Calculated properties

crystal  symmetry  case  method  remark  result  experiment
intermetallic BaMg5Ga2  Immm  neutral Mg vacancy (V_Mg) (9-fold site), 32 atoms/cell  DFT (r2SCAN)  -  density of states within about 0.4 eV of the Fermi level 0.414 states/eV per atom  -
ZrSSe  P2/m  2D sheet, 3-layer slab  r2SCAN+rVV10  -  hole mass (harmonic mean over directions) 0.216 m_e  -
strontium calcium tungsten nitride SrCa2WN4  Pmn2_1  Ag at the Sr position (Ag_Sr), 1 in every 4 substituted  r2SCAN+D3(BJ)  doubtful: it includes the strain energy of another functional's geometry  substitution energy 5.08 eV  -
Y8GeP3S4  R-3m  -  DFT (r2SCAN)  doubtful  density of states within about 0.4 eV of the Fermi level 0.253 states/eV per atom  -
V2Te3  R-3  -  PET-OMat-S (machine-learned potential)  not the ground state  formation energy -0.31 eV per atom  -
intermetallic LaScZnIn  P4_2/mmc  -  DFT (r2SCAN)  -  volume 25.3 Å³ per atom  -
SeS7  P1  -  r2SCAN+D3(BJ)  -  electron effective mass 0.65 electron masses  -
manganese cobalt silicide Mn3CoSi  P2_13  (001) slab, t_film = 6.0 Å  DFT-PBEsol  doubtful  mean distance to the nearest neighbour 2.321 Å; distance between the film's outermost nuclei 5.447 Å; shortest distance between two atoms 2.191 Å  -
TiO2-II  Pbcn  (110) surface, 3.5 Å film  HISS  -  calculated smallest direct gap 5.813 eV  bulk TiO2 (anatase, I41/amd): smallest direct gap = 3.5 eV
NbMoS3Se  P1  Cl at the Se position (Cl_Se), 1 in every 6 substituted  PET-MAD-S 1.6 (machine-learned potential)  doubtful: it includes the strain energy of another functional's geometry  substitution energy -1.01 eV  -
intermetallic HfZr2Cu  P4/mmm  (110) slab, t_film = 8.9 Å  optB88-vdW  -  work function 4.05 eV  -
BaMnF4  Cmc21  -  hybrid DFT (HSE06)  not the ground state  largest spin moment on one atom 4.428 μB  ordered moment = 4.8 μB (for Mn, neutron diffraction)